HZn₂PSe₅ [P-1, No. 2] by DFT (PBEsol) -> computed energy band gap 1.54 eV